First-principles data

According to LAK ΔSCF on r2SCAN geometries, a Ga atom (neighbours O at 1.86, 1.88, 1.89 and 2.05 Å; H at 1.70 Å; nearest metal Ga at 2.78 Å; 1.7 Å from the defect) at an O vacancy holding one H (charge +1; as H on metal; the missing O was bonded to 1 In and 3 Ga; nearest metals Ga at 1.9 Å, Ga at 1.9 Å, Ga at 2.2 Å, In at 2.3 Å and Ga at 3.4 Å) in a-InGaO (In:Ga = 1:2) (remark: not checked against measurements; a learned potential made the glass; without the cell's charged background, about 0.2 eV higher per unit of positive charge) has a XPS chemical shift ΔE_b of the Ga 2p level relative to its mean in the defect-free film of 0.03 eV.
At the r2SCAN ΔSCF level, a Ga atom (with a share of the trapped electrons; neighbours O at 1.79, 1.91 and 2.03 Å; nearest metal Ga at 2.43 Å; 1.8 Å from the defect) at an O vacancy (charge 0; the missing O was bonded to 1 In and 2 Ga; nearest metals Ga at 1.3 Å, Ga at 1.8 Å, In at 2.4 Å, Ga at 3.3 Å and Ga at 3.6 Å) in amorphous In-Ga oxide (In:Ga = 1:5) (remark: not checked against measurements; a learned potential made the glass) shows a XPS chemical shift ΔE_b of the Ga 2p level relative to its mean in the defect-free film of -1.08 eV.
At the r2SCAN ΔSCF level, a Ga atom (with a share of the trapped electrons; neighbours O at 1.95, 2.01 and 2.14 Å; nearest metal Zn at 2.51 Å; 1.68 Å from the defect) at an O vacancy (charge 0; the missing O was bonded to 1 In, 1 Ga and 1 Zn; nearest metals Ga at 1.7 Å, Zn at 1.7 Å, In at 2.9 Å, Ga at 3.1 Å and Ga at 3.2 Å) in amorphous InGaZnO_x (In/Ga/Zn molar ratio 1/2/1) (remark: not checked against measurements; a learned potential made the glass; includes a lasting rearrangement of the glass) shows a XPS chemical shift ΔE_b of the Ga 2p level relative to its mean in the defect-free film of -0.08 eV.